First-principles data

CaMgSe2 (space group Amm2) by r²SCAN (remark: doubtful: the cell and its end members may not have kept one structure) => mixing energy relative to MgSe and CaSe in the P63mc structure 49.94 meV atom⁻¹